Relaxed structures from a DFT study of the Ga vacancy at the Ga core of the Lomer edge dislocation in GaP (F-43m)

They can include metastable forms and reference structures, such as a clean host or a free molecule. Learned potentials proposed many of the starting structures, and made any amorphous part.

The defect in the dipole's cell (Ga279P280, charge -1), relaxed in r2SCAN:
559
Lattice="19.1433 -19.3605 -1.9294 19.1434 19.3605 1.9258 0 0 15.4207" pbc="T T T"
Ga 11.503 -1.269 -0.063
Ga 19.175 -17.3 -0.002
P 17.369 -15.869 -0.002
P 21.189 -15.921 -0.003
Ga 19.654 -11.769 -0.004
Ga 23.491 -11.802 -0.003
Ga 15.908 -11.668 -0.002
Ga 12.148 -11.505 -0.002
P 25.488 -10.45 -0.002
P 21.591 -10.386 -0.004
P 10.208 -10.255 -0.002
P 14.078 -10.26 -0.002
P 17.819 -10.334 -0.005
Ga 8.32 -6.407 -0.006
Ga 12.124 -6.409 0.003
Ga 15.86 -6.301 -0.006
Ga 19.579 -6.215 -0.004
Ga 23.438 -6.202 -0.003
Ga 27.373 -6.125 -0.003
Ga 31.323 -6.127 -0.003
P 10.22 -5.143 -0.017
P 6.469 -5.031 0.01
P 13.95 -5.015 -0.01
P 17.649 -4.836 -0.007
P 21.459 -4.822 -0.004
P 25.349 -4.768 -0.003
P 33.35 -4.771 -0.003
P 29.35 -4.656 -0.003
Ga 9.082 -1.129 0.04
Ga 5.35 -0.782 0.006
Ga 15.081 -0.801 -0.015
Ga 1.48 -0.71 0.001
Ga 18.932 -0.713 -0.005
Ga 22.821 -0.669 -0.003
Ga 35.877 -0.669 -0.003
Ga 26.776 -0.575 -0.003
Ga 31.923 -0.575 -0.003
P 18.794 -18.648 1.926
Ga 21.399 -14.551 1.925
Ga 17.585 -14.506 1.925
P 23.406 -13.199 1.925
P 19.544 -13.139 1.925
P 15.838 -12.995 1.926
Ga 10.211 -8.965 1.927
Ga 14.069 -8.965 1.926
Ga 17.82 -8.995 1.924
Ga 21.593 -8.995 1.924
Ga 25.477 -9.019 1.924
P 8.279 -7.7 1.924
P 12.141 -7.707 1.927
P 15.947 -7.624 1.921
P 19.687 -7.589 1.924
P 23.525 -7.607 1.924
P 27.416 -7.561 1.925
Ga 10.223 -3.88 1.921
Ga 6.593 -3.708 1.93
Ga 13.842 -3.728 1.927
Ga 17.458 -3.484 1.924
Ga 21.275 -3.449 1.925
Ga 25.216 -3.371 1.925
Ga 33.483 -3.373 1.925
Ga 29.348 -3.224 1.925
P 8.466 -2.421 1.921
P 11.977 -2.43 1.931
P 4.931 -2.124 1.928
P 15.496 -2.132 1.923
P 19.279 -2.064 1.924
P 23.139 -2.032 1.925
P 35.563 -2.033 1.924
P 27.149 -1.928 1.925
P 31.553 -1.928 1.925
Ga 7.876 1.842 1.931
Ga 12.575 1.81 1.911
Ga 3.896 2.016 1.928
Ga 16.529 2.004 1.922
Ga 20.385 2.056 1.924
Ga 24.172 2.117 1.925
Ga 34.531 2.12 1.924
Ga 27.701 2.574 1.925
Ga 31.002 2.574 1.925
P 10.207 2.987 1.925
P 5.995 3.332 1.927
P 14.429 3.328 1.926
P 18.373 3.438 1.926
P 22.191 3.49 1.926
P 25.757 3.768 1.925
P 32.946 3.77 1.924
P 29.351 4.119 1.925
Ga 8.263 7.42 1.928
Ga 12.146 7.408 1.924
Ga 16.067 7.55 1.924
Ga 19.903 7.585 1.924
Ga 23.652 7.689 1.925
Ga 27.415 7.853 1.924
P 10.207 8.883 1.927
P 14.066 8.901 1.926
P 17.967 8.972 1.926
P 21.739 9.022 1.925
P 25.482 9.099 1.925
Ga 23.693 13.048 1.927
Ga 19.972 13.14 1.926
Ga 16.112 13.15 1.926
P 18.095 14.533 1.926
P 21.909 14.521 1.927
Ga 19.175 -17.3 3.853
P 17.369 -15.869 3.853
P 21.189 -15.92 3.853
Ga 19.655 -11.77 3.853
Ga 23.491 -11.802 3.853
Ga 15.908 -11.669 3.854
Ga 12.148 -11.506 3.854
P 25.488 -10.45 3.851
P 21.591 -10.386 3.853
P 10.207 -10.257 3.855
P 14.078 -10.261 3.854
P 17.82 -10.336 3.854
Ga 8.308 -6.412 3.854
Ga 12.123 -6.414 3.854
Ga 15.874 -6.315 3.854
Ga 19.587 -6.22 3.853
Ga 23.442 -6.204 3.852
Ga 27.375 -6.125 3.852
Ga 31.324 -6.127 3.852
P 10.213 -5.156 3.854
P 6.47 -5.021 3.856
P 13.962 -5.032 3.855
P 17.657 -4.841 3.853
P 21.464 -4.825 3.853
P 25.351 -4.769 3.852
P 33.35 -4.771 3.852
P 29.351 -4.656 3.852
Ga 9.014 -1.19 3.852
Ga 11.436 -1.196 3.856
Ga 5.342 -0.782 3.855
Ga 15.092 -0.803 3.853
Ga 1.479 -0.711 3.855
Ga 18.939 -0.717 3.853
Ga 22.824 -0.67 3.853
Ga 35.877 -0.669 3.852
Ga 26.778 -0.576 3.853
Ga 31.923 -0.575 3.852
P 7.44 0.518 3.854
P 12.997 0.514 3.854
P 3.529 0.667 3.855
P 16.894 0.663 3.853
P 20.767 0.711 3.853
P 24.654 0.783 3.853
P 34.05 0.785 3.852
P 28.231 1.292 3.852
P 30.472 1.293 3.852
Ga 10.206 4.445 3.855
Ga 6.154 4.718 3.854
Ga 14.266 4.706 3.854
Ga 18.161 4.803 3.853
Ga 21.974 4.851 3.853
Ga 25.659 5.091 3.852
Ga 33.044 5.093 3.852
Ga 29.352 5.367 3.852
P 8.247 5.975 3.854
P 12.168 5.966 3.854
P 16.153 6.158 3.854
P 20.015 6.219 3.853
P 23.722 6.364 3.853
P 27.418 6.57 3.852
P 31.285 6.571 3.852
Ga 10.206 10.326 3.854
Ga 14.075 10.331 3.854
Ga 17.965 10.361 3.854
Ga 21.739 10.362 3.853
Ga 25.499 10.395 3.852
P 16.031 11.747 3.854
P 23.616 11.734 3.855
P 12.142 11.797 3.854
P 19.873 11.771 3.854
Ga 18.28 15.909 3.854
Ga 22.105 15.882 3.853
P 20.282 17.297 3.853
P 18.795 -18.648 5.781
Ga 21.398 -14.551 5.78
Ga 17.585 -14.507 5.781
P 23.406 -13.2 5.781
P 19.544 -13.139 5.782
P 15.837 -12.995 5.782
Ga 10.211 -8.964 5.782
Ga 14.069 -8.965 5.781
Ga 17.82 -8.995 5.783
Ga 21.592 -8.995 5.781
Ga 25.478 -9.019 5.78
P 8.28 -7.699 5.786
P 12.141 -7.706 5.781
P 15.947 -7.624 5.787
P 19.686 -7.588 5.782
P 23.525 -7.608 5.78
P 27.416 -7.562 5.78
Ga 10.224 -3.88 5.787
Ga 6.595 -3.706 5.78
Ga 13.841 -3.726 5.782
Ga 17.457 -3.484 5.782
Ga 21.275 -3.449 5.781
Ga 25.216 -3.371 5.78
Ga 33.483 -3.373 5.78
Ga 29.348 -3.224 5.78
P 8.468 -2.421 5.784
P 11.976 -2.429 5.779
P 4.93 -2.123 5.782
P 15.496 -2.131 5.785
P 19.279 -2.064 5.782
P 23.139 -2.032 5.781
P 35.563 -2.033 5.779
P 27.149 -1.928 5.78
P 31.553 -1.928 5.78
Ga 7.876 1.842 5.777
Ga 12.576 1.808 5.797
Ga 3.895 2.017 5.781
Ga 16.529 2.004 5.785
Ga 20.385 2.056 5.782
Ga 24.172 2.117 5.781
Ga 34.531 2.12 5.779
Ga 27.701 2.573 5.78
Ga 31.002 2.574 5.78
P 10.207 2.986 5.784
P 5.995 3.333 5.781
P 14.429 3.328 5.783
P 18.373 3.438 5.781
P 22.191 3.49 5.781
P 25.757 3.768 5.78
P 32.946 3.77 5.78
P 29.351 4.119 5.78
Ga 8.264 7.421 5.781
Ga 12.146 7.408 5.784
Ga 16.067 7.551 5.783
Ga 19.903 7.585 5.782
Ga 23.653 7.691 5.781
Ga 27.413 7.852 5.781
P 10.207 8.883 5.782
P 14.067 8.901 5.782
P 17.967 8.972 5.781
P 21.739 9.022 5.781
P 25.484 9.101 5.781
Ga 19.974 13.141 5.781
Ga 23.697 13.055 5.78
Ga 16.113 13.15 5.782
P 18.095 14.534 5.781
P 21.909 14.524 5.781
Ga 19.176 -17.3 7.708
P 17.37 -15.869 7.709
P 21.191 -15.921 7.708
Ga 19.654 -11.769 7.71
Ga 23.49 -11.802 7.708
Ga 15.908 -11.668 7.709
Ga 12.147 -11.505 7.709
P 21.59 -10.386 7.709
P 25.486 -10.449 7.707
P 10.208 -10.255 7.71
P 14.077 -10.26 7.71
P 17.819 -10.335 7.712
Ga 8.321 -6.406 7.715
Ga 12.124 -6.409 7.705
Ga 15.859 -6.3 7.713
Ga 19.579 -6.215 7.71
Ga 23.439 -6.202 7.709
Ga 27.373 -6.125 7.708
Ga 31.323 -6.128 7.708
P 10.221 -5.142 7.726
P 6.47 -5.03 7.7
P 13.949 -5.014 7.719
P 17.649 -4.835 7.713
P 21.459 -4.823 7.71
P 25.349 -4.768 7.708
P 33.35 -4.771 7.707
P 29.35 -4.656 7.708
Ga 9.078 -1.129 7.665
Ga 5.348 -0.78 7.704
Ga 15.082 -0.8 7.723
Ga 1.48 -0.711 7.709
Ga 18.932 -0.714 7.712
Ga 22.821 -0.669 7.709
Ga 35.878 -0.669 7.707
Ga 26.776 -0.575 7.708
Ga 31.923 -0.575 7.707
P 7.444 0.522 7.706
P 12.997 0.508 7.723
P 3.532 0.667 7.71
P 16.89 0.663 7.712
P 20.764 0.71 7.709
P 24.652 0.783 7.709
P 34.05 0.785 7.707
P 28.23 1.292 7.708
P 30.472 1.293 7.708
Ga 10.198 4.448 7.716
Ga 6.155 4.718 7.71
Ga 14.263 4.698 7.719
Ga 18.156 4.799 7.713
Ga 21.972 4.849 7.71
Ga 25.658 5.09 7.709
Ga 33.044 5.093 7.708
Ga 29.351 5.367 7.708
P 8.243 5.98 7.707
P 12.165 5.964 7.71
P 16.149 6.156 7.709
P 20.012 6.216 7.71
P 23.721 6.363 7.708
P 27.417 6.569 7.709
P 31.284 6.571 7.708
Ga 10.206 10.325 7.71
Ga 14.075 10.331 7.71
Ga 17.964 10.36 7.709
Ga 21.739 10.363 7.708
Ga 25.499 10.396 7.709
P 16.03 11.746 7.709
P 23.616 11.735 7.707
P 12.142 11.797 7.709
P 19.873 11.771 7.708
Ga 18.28 15.909 7.709
Ga 22.105 15.882 7.708
P 20.282 17.297 7.708
Ga 11.5 -1.268 7.774
P 8.494 -2.476 9.549
P 18.797 -18.647 9.636
Ga 21.399 -14.551 9.636
Ga 17.585 -14.506 9.636
P 23.405 -13.2 9.635
P 19.544 -13.14 9.637
P 15.837 -12.995 9.637
Ga 10.216 -8.961 9.638
Ga 14.067 -8.961 9.636
Ga 17.814 -8.988 9.638
Ga 21.59 -8.993 9.636
Ga 25.476 -9.019 9.636
Ga 29.348 -9.035 9.635
P 8.278 -7.704 9.637
P 12.143 -7.699 9.637
P 15.941 -7.615 9.642
P 19.683 -7.586 9.638
P 23.523 -7.607 9.636
P 27.414 -7.561 9.635
Ga 6.578 -3.735 9.63
Ga 13.735 -3.654 9.62
Ga 17.423 -3.468 9.639
Ga 21.262 -3.444 9.637
Ga 25.21 -3.369 9.636
Ga 33.483 -3.373 9.635
Ga 29.346 -3.224 9.635
P 4.936 -2.128 9.631
P 19.26 -2.063 9.64
P 23.131 -2.032 9.637
P 35.565 -2.033 9.634
P 27.146 -1.928 9.636
P 31.553 -1.928 9.635
Ga 7.916 1.871 9.603
Ga 3.902 2.021 9.631
Ga 16.514 2 9.649
Ga 20.378 2.056 9.639
Ga 24.169 2.117 9.637
Ga 34.531 2.119 9.634
Ga 27.7 2.573 9.635
Ga 31.002 2.573 9.635
P 10.2 2.992 9.634
P 6.003 3.329 9.639
P 14.423 3.317 9.639
P 18.365 3.43 9.64
P 22.187 3.488 9.637
P 25.755 3.767 9.636
P 32.945 3.769 9.635
P 29.351 4.119 9.635
Ga 8.261 7.422 9.636
Ga 12.144 7.404 9.64
Ga 16.066 7.549 9.638
Ga 19.902 7.585 9.637
Ga 23.652 7.689 9.636
Ga 27.415 7.853 9.636
P 10.207 8.882 9.637
P 14.065 8.9 9.637
P 17.966 8.971 9.636
P 21.739 9.022 9.636
P 25.482 9.099 9.635
Ga 23.693 13.049 9.635
Ga 19.972 13.139 9.636
Ga 16.112 13.15 9.637
P 18.095 14.534 9.636
P 21.909 14.521 9.635
Ga 10.339 -3.849 9.665
P 15.462 -2.126 9.652
Ga 12.615 1.729 9.74
P 11.945 -2.278 9.815
Ga 19.176 -17.3 11.565
P 17.37 -15.869 11.563
P 21.192 -15.921 11.563
Ga 19.653 -11.768 11.563
Ga 23.49 -11.802 11.563
Ga 15.907 -11.667 11.564
Ga 12.148 -11.505 11.564
P 21.59 -10.386 11.563
P 25.486 -10.449 11.564
P 10.208 -10.255 11.564
P 14.077 -10.258 11.564
P 17.818 -10.334 11.564
Ga 8.315 -6.415 11.565
Ga 12.138 -6.4 11.565
Ga 15.838 -6.279 11.563
Ga 19.572 -6.211 11.564
Ga 23.436 -6.201 11.563
Ga 27.372 -6.124 11.563
Ga 31.322 -6.128 11.562
P 10.215 -5.16 11.565
P 6.47 -5.03 11.564
P 13.939 -4.978 11.563
P 17.643 -4.832 11.564
P 21.456 -4.822 11.563
P 25.347 -4.769 11.563
P 33.35 -4.771 11.562
P 29.349 -4.656 11.563
Ga 8.552 -1.436 11.563
Ga 5.309 -0.796 11.566
Ga 14.902 -0.772 11.565
Ga 1.477 -0.715 11.566
Ga 18.885 -0.708 11.564
Ga 22.806 -0.668 11.563
Ga 35.878 -0.67 11.562
Ga 26.771 -0.575 11.563
Ga 31.923 -0.575 11.562
P 12.674 0.275 11.566
P 7.465 0.567 11.565
P 16.804 0.63 11.564
P 3.529 0.677 11.565
P 20.737 0.703 11.563
P 24.643 0.781 11.563
P 34.051 0.785 11.562
P 28.228 1.291 11.563
P 30.471 1.292 11.563
Ga 10.182 4.444 11.564
Ga 6.155 4.72 11.565
Ga 14.266 4.693 11.564
Ga 18.157 4.8 11.564
Ga 21.972 4.85 11.564
Ga 25.658 5.091 11.563
Ga 33.043 5.093 11.562
Ga 29.351 5.367 11.563
P 8.239 5.985 11.565
P 12.162 5.957 11.564
P 16.149 6.155 11.564
P 20.012 6.217 11.564
P 23.721 6.363 11.563
P 27.417 6.569 11.563
P 31.284 6.571 11.563
Ga 14.074 10.33 11.564
Ga 17.963 10.36 11.564
Ga 21.738 10.362 11.563
Ga 25.497 10.393 11.563
P 16.03 11.746 11.564
P 23.616 11.734 11.563
P 12.141 11.796 11.564
P 19.872 11.77 11.564
Ga 18.281 15.908 11.564
Ga 22.104 15.877 11.562
P 20.285 17.297 11.562
P 11.947 -2.282 13.318
Ga 12.612 1.731 13.39
P 18.795 -18.648 13.491
Ga 21.399 -14.551 13.491
Ga 17.585 -14.506 13.491
P 23.407 -13.201 13.49
P 19.544 -13.139 13.49
P 15.837 -12.995 13.491
Ga 10.216 -8.961 13.491
Ga 14.068 -8.961 13.492
Ga 17.814 -8.987 13.489
Ga 21.59 -8.993 13.49
Ga 25.476 -9.019 13.491
Ga 29.349 -9.035 13.49
P 8.278 -7.704 13.492
P 12.144 -7.699 13.492
P 15.941 -7.615 13.485
P 19.683 -7.586 13.489
P 23.523 -7.607 13.49
P 27.415 -7.561 13.49
Ga 10.336 -3.848 13.466
Ga 6.576 -3.738 13.5
Ga 13.737 -3.659 13.508
Ga 17.423 -3.468 13.489
Ga 21.261 -3.444 13.489
Ga 25.21 -3.369 13.49
Ga 33.483 -3.373 13.49
Ga 29.346 -3.223 13.49
P 4.936 -2.128 13.5
P 15.461 -2.127 13.477
P 19.26 -2.063 13.488
P 23.131 -2.032 13.49
P 35.564 -2.033 13.49
P 27.145 -1.928 13.49
P 31.553 -1.928 13.49
Ga 7.917 1.87 13.527
Ga 3.902 2.02 13.5
Ga 16.514 2 13.478
Ga 20.378 2.056 13.488
Ga 24.168 2.117 13.49
Ga 34.531 2.119 13.49
Ga 27.7 2.573 13.49
Ga 31.002 2.573 13.49
P 10.2 2.993 13.495
P 6.004 3.328 13.49
P 14.422 3.316 13.489
P 18.365 3.43 13.488
P 22.187 3.487 13.49
P 25.755 3.767 13.49
P 32.945 3.769 13.49
P 29.351 4.119 13.49
Ga 8.261 7.422 13.494
Ga 12.144 7.404 13.488
Ga 16.065 7.549 13.491
Ga 19.902 7.585 13.491
Ga 23.652 7.689 13.491
Ga 27.415 7.854 13.49
P 10.207 8.882 13.492
P 14.065 8.9 13.491
P 17.966 8.971 13.492
P 21.739 9.022 13.491
P 25.483 9.099 13.491
Ga 23.691 13.048 13.49
Ga 19.972 13.139 13.491
Ga 16.112 13.15 13.492
P 18.095 14.534 13.492
P 21.908 14.522 13.491
P 8.491 -2.476 13.578
P 7.447 0.52 15.423
P 12.996 0.509 15.407
P 3.534 0.666 15.421
P 16.89 0.662 15.416
P 20.764 0.71 15.417
P 24.652 0.783 15.418
P 34.05 0.785 15.417
P 28.23 1.292 15.418
P 30.472 1.293 15.418
Ga 10.198 4.449 15.413
Ga 6.155 4.717 15.42
Ga 14.262 4.698 15.41
Ga 18.156 4.799 15.415
Ga 21.972 4.849 15.417
Ga 25.658 5.091 15.417
Ga 33.043 5.093 15.417
Ga 29.352 5.367 15.418
P 8.243 5.98 15.422
P 12.165 5.964 15.419
P 16.149 6.155 15.419
P 20.012 6.216 15.418
P 23.72 6.363 15.418
P 27.417 6.569 15.418
P 31.284 6.571 15.417
Ga 14.074 10.331 15.419
Ga 17.963 10.36 15.419
Ga 21.738 10.362 15.418
Ga 25.497 10.393 15.419
P 16.03 11.746 15.419
P 23.616 11.734 15.418
P 12.141 11.797 15.419
P 19.872 11.77 15.419
Ga 18.281 15.908 15.419
Ga 22.103 15.877 15.421
P 20.284 17.297 15.42
